With PET-OMat-S (machine-learned potential), we obtain for ordered Ge0.5Si0.5O2 (P2_1, #4) (-1% biaxial strain in the (001) plane) a lowest optical phonon at the zone centre (negative if imaginary) of 72.20 cm⁻¹.